Simulation summary

RbTaOCl4 in Pmn21 by r²SCAN+rVV10 → largest squared coupling factor of the longitudinal thickness mode 44.5 %, highest longitudinal piezoelectric charge constant 31.2 pC/N, maximum longitudinal piezoelectric constant e_33 2.44 C/m2, maximum effective transverse piezoelectric coefficient e31,f 0.69 C/m2, maximum piezoelectric voltage constant g_33 193.5 mV m/N, maximum energy harvesting figure of merit e31,f²/ε 6.4 GPa
titanium(III) oxide (Ti2O3) in No. 115 by PBEsol → net magnetization 0.0 μB per atom
VHfSb in No. 139 by r2SCAN → atomic volume 19 Å^3/atom
Th2SbTe in R-3m, wavelength: 800, thickness: 10 by PBEsol, for the best-conducting or the mean polarisation (remark: above a zero of ε1 at 1.83 eV that is too damped to count) → lowest plasmon energy for the most conductive or the average polarisation 14.54 eV
Ca2TlAsTe4 in No. 11 by r2SCAN → heat of formation -1.0 eV per atom
AuYO2 in No. 166 by r²SCAN, averaged at 300 K → ⟨m_h*⟩ 1.03 m_0
Rh3Zr5H in No. 193 by r2SCAN → heat of formation -0.6 eV per atom
barium sulfide (BaS) in No. 194 by r2SCAN → ρ 4.27 g/cm³, cohesive energy per atom 4.89 eV per atom [lab value: BaS (phase not stated): density 4.25 g/cm³ (cubic); BaS (rock salt, Fm-3m): cohesive energy 214.6 kcal/mol]
Ti2RbN3 in No. 164 by PBEsol (remark: without LO-TO splitting) → highest optical phonon frequency at Γ 659 1/cm
Cd4KP3 in No. 166 by r2SCAN → net magnetization 0.0 μB per atom
Zr3ScS6 in No. 12 by r2SCAN → atomic volume 21 Å^3/atom
orthorhombic calcium zirconate in No. 62 by HSE06, of the electrons alone, at long wavelengths → refractive index n 2.001, n_max − n_min 0.016 [lab value: refractive index 2.06 (orthorhombic perovskite, at 589 nm, greatest principal value)]